According to ωB97M-V//PBE0-D3(BJ), the gas-phase reaction PH2(NH2) → PH2 + NH2 (remark: not checked against measurements) has a bond dissociation enthalpy, ΔH_298 of 324.8 kJ mol⁻¹, a reaction Gibbs free energy at 298 K and 1 bar of 281 kJ mol⁻¹, a reaction Gibbs free energy at 500 K and 1 bar of 250 kJ mol⁻¹ and a reaction Gibbs free energy at 700 K and 1 bar of 220 kJ mol⁻¹.
At the HISS level, a Zn monovacancy (V(Zn)) in InGaZnO4 (IGZO) in P2/m (ordered cation arrangement, net magnetization 1 μB (q = +1), 0 μB (q = 0)) (remark: one charge is never the lowest (negative U); such values missed their lab check) shows a vertical PL energy, conduction band electron captured by the defect at q = +1 of 0.49 eV, a vertical electron photoionization energy of the defect in charge state 0 of 3.78 eV, a vertical emission energy for recombination of a valence band hole with the defect in charge state 0 of 0.26 eV and a Franck-Condon photoionization energy for hole release from charge +1 of 3.55 eV.
At the harmonic transition-state theory on optB88-vdW//rev-vdW-DF2 level, the reaction H2* → 2 H* on Mo(110) precovered with 7.1 F per nm² (1.12 nm² cell) (remark: the same calculation in rev-vdW-DF2 missed its lab check on clean surfaces' barriers; the saddle has no imaginary mode on a rigid slab; the saddle is mainly another motion than the bond's breaking) shows a lg(k_rev/s⁻¹) at 300 °C, site-normalised, unit coverages of 5.9 and a common logarithm of the reaction probability per surface collision from the gas phase at 300 °C, layer blocking not included of -2.6.
At the HSE06 ΔSCF on HSE06+D3(BJ) geometries level, an S atom (bonded to 1 O at 1.57 Å and 3 Mo at 2.36 to 2.38 Å; 1.6 Å from the defect's centre; 1.2 Å into the monolayer MoS2 from the interface) at an O dangling bond (backed by one Si) (charge +1; 0.3 Å into the amorphous SiO2 from the interface) in a stack of 1L MoS2 covered by amorphous SiO2 (remark: atoms' shifts narrowly missed their lab check; one small model of the interface; atoms move off their sites) shows a core-level S 2p binding-energy shift (relative to the mean line inside the monolayer MoS2 without the defect) of 3.48 eV.
At the LAK with a full core hole on r²SCAN geometries level, an O atom (neighbours Ga at 1.81 Å (which has 4 O), In at 2.18 Å (6 O), In at 2.20 Å (5 O); 2.52 Å from the defect) at an O vacancy (charge +2; the missing O was bonded to 3 In and 1 Ga; nearest metals In at 2.2 Å, Ga at 2.2 Å, In at 2.4 Å, In at 2.7 Å and Zn at 3.0 Å) in amorphous multicomponent oxide with In, Ga and Zn cations in a mole ratio of 4:1:1 (broadening = 1 eV, energy calibrated to expt. ZnO peak) (remark: not checked against measurements; a learned potential made the glass; includes a lasting rearrangement of the glass) shows an O K-edge absorption intensity at the top of peak 1 of 3 (as a cross section) of 0.85 Mb, an absolute height of the 2nd of 3 peaks in the oxygen K-edge absorption spectrum of 0.89 Mb and an O K-edge XANES peak cross-section (peak 3 of 3) of 0.34 Mb.
At the HSE level, Sr on Zr's site in monoclinic ZrO2 in P21/c (in its lowest form at each charge) (remark: not checked against measurements) shows a formation energy change ΔE_form at the VBM for defect charge -2 and a -1.5% hydrostatic change in cell volume of 260 meV, a formation energy change ΔE_form at the VBM for defect charge -2 and a +1.5% hydrostatic change in cell volume of -253 meV, a ΔE_form (-2% biaxial strain, (001) plane, q = -2, E_F at VBM) of 648 meV, a ΔE_form (+2% biaxial strain, (001) plane, q = -2, E_F at VBM) of -586 meV, a formation energy change ΔE_form at the VBM for defect charge -2 (uniaxial stress ∥ [100], -1% strain) of 142 meV and a formation energy change ΔE_form at the VBM for defect charge -2 (uniaxial stress ∥ [100], +1% strain) of -149 meV.
According to r²SCAN+rVV10, a single Ru adatom on a bilayer of Ir adopting the in-plane lattice of Ru(0001) (remark: the program warned about an electronic state; functionals disagree on its spin; the added element's arrangement is assumed) has a nearest-neighbour distance to Ir at the saddle point for the most facile hop of 2.39 Å, a Δz from the clean surface's topmost atom, at the saddle point of the hop with the lowest activation energy of 1.90 Å, a net atomic charge from Bader analysis at the saddle of the easiest hop of 0.37 e and an adatom local spin magnetic moment, magnitude, by Hirshfeld analysis at the saddle of the minimum-barrier hop of 2.34 μB.
According to detailed balance with unit sticking on rev-vdW-DF2, Ta(CH3O)5* on Al-terminated Al3Ta(110) (remark: this method missed its lab check on binding energies; some starts fell apart, so it may be short-lived) has a base-10 logarithm of the desorption rate constant in s⁻¹ at 200 °C of -14.8, a base-10 logarithm of the desorption rate constant in s⁻¹ at 300 °C of -8.7 and a base-10 logarithm of the desorption rate constant in s⁻¹ at 400 °C of -4.4.
At the transition-state theory with Eckart tunneling on ωB97M-V//ωB97X-D3(BJ) level, the addition reaction OsO4 + NH3 → OsO2(NH2O)(OH) in the gas phase (remark: not checked against measurements; may be far slower at low pressure) shows a decadic logarithm of the fraction of reactive collisions in the infinite-pressure limit at 100 °C of -25.7, a decadic logarithm of the fraction of reactive collisions in the infinite-pressure limit at 200 °C of -21.0, a decadic logarithm of the fraction of reactive collisions in the infinite-pressure limit at 300 °C of -18.0 and a decadic logarithm of the fraction of reactive collisions in the infinite-pressure limit at 400 °C of -15.8.
According to r²SCAN ΔSCF on HSE06 geometries, an O atom (bonded to 3 Al at 1.76 to 1.80 Å; 1.9 Å into the amorphous Al2O3 from the interface) in a stack of amorphous Al2O3 on amorphous InGaZn4O7 (remark: atoms' shifts narrowly missed their lab check; one small model of the interface; includes this model's interface dipole) has a ΔE_B(O 1s) referenced to the average line position inside the a-InGaZn4O7 layer of 1.38 eV.
At the ωB97M-V without VV10//ωB97X-D3(BJ) level, gaseous Ge(dmamp) (name: (1-dimethylamino-2-methyl-2-propoxo)germanium) shows an electric dipole moment of 4.85 D.
According to ωB97X-D3(BJ), the gas-phase ligand-exchange reaction AlCl3 + SiH(CH3)3 → AlHCl2 + SiCl(CH3)3 has a d(Al-Cl) for the reacting bond of reactant 1 of 2.07 Å, a Mayer bond order of the reacting Al-Cl bond in the first reactant of 1.27, a Hirshfeld charge q_Al in reactant 1 of 0.54 e, a Si–H bond length (reacting bond, second reactant) of 1.49 Å, a Mayer bond order in reactant 2 of the Si–H bond involved in the reaction of 0.94 and a Hirshfeld (stockholder) charge of silicon in the second reactant of 0.36 e.